{"compound": "H_i defect in amorphous In-Ge oxide, cation ratio In:Ge = 5:1", "method": "DD-PBE0", "remark": "a learned potential made the glass; not checked against measurements; only 5 of 18 sites gave a value; in r2SCAN it would probably ionise first at some sites", "standard deviation over sites of the lowest single-hop barrier (charge -1, from H on metal to a hydroxyl) [eV]": 0.28}
{"compound": "interstitial H in amorphous In-Ga-Zn oxide (In:Ga:Zn = 4:1:1)", "method": "HISS", "remark": "a learned potential made the glass; not checked against measurements", "standard deviation over sites of the lowest single-hop barrier (charge +1, the proton moves to another O) [eV]": 0.29}
{"compound": "oxygen interstitial defect in amorphous In-Ga-Zn oxide of metal composition In:Ga:Zn = 2:1:3", "method": "HSE06", "remark": "a learned potential made the glass; not checked against measurements; it may sooner change its charge at most sites; a lower hop is often missed", "standard deviation over sites of the lowest single-hop barrier (charge 0, the O-O bond passes to another pair of O) [eV]": 0.17}
{"compound": "substitutional Cl at the O site in amorphous InGaZnO4 quenched at 3 K/ps", "method": "HSE06 (relaxed in HSE06)", "remark": "a learned potential made the glass; not checked against measurements; a lower hop is often missed; one hop doesn't show how mobile it is; the sites that gave a value needn't be typical", "standard deviation over sites of the lowest single-hop barrier (charge +1, Cl moves to another place) [eV]": 0.84}
{"compound": "H_i defect in amorphous In-Sc oxide, cation ratio In:Sc = 5:1", "method": "DD-PBE0", "remark": "a learned potential made the glass; not checked against measurements; only 4 of 12 sites gave a value; in r2SCAN it would probably ionise first at most sites", "standard deviation over sites of the lowest single-hop barrier (charge -1, from H on metal to a hydroxyl) [eV]": 0.28}
{"compound": "oxygen interstitial defect in amorphous In-Ga-Zn oxide of metal composition In:Ga:Zn = 2:3:1", "method": "HSE06", "remark": "a learned potential made the glass; not checked against measurements; it may sooner change its charge at most sites; a lower hop is often missed", "standard deviation over sites of the lowest single-hop barrier (charge 0, the O-O bond passes to another pair of O) [eV]": 0.26}
{"compound": "F_i in a-In2O3", "method": "DD-PBE0", "remark": "a learned potential made the glass; not checked against measurements; a lower hop is often missed; one hop doesn't show how mobile it is", "standard deviation over sites of the lowest single-hop barrier (charge -1, F moves to another place) [eV]": 0.38}
{"compound": "a-InGaZnO (In:Ga:Zn = 3:1:1) with one O atom replaced by F", "method": "r2SCAN", "remark": "a learned potential made the glass; not checked against measurements; a lower hop is often missed; one hop doesn't show how mobile it is", "standard deviation over sites of the lowest single-hop barrier (charge +1, F moves to another place) [eV]": 0.67}
{"compound": "O_i defect in amorphous In-Zn oxide, cation ratio In:Zn = 1:1", "method": "HSE06", "remark": "a learned potential made the glass; not checked against measurements; it may sooner change its charge at most sites; a lower hop is often missed", "standard deviation over sites of the lowest single-hop barrier (charge 0, the O-O bond passes to another pair of O) [eV]": 0.13}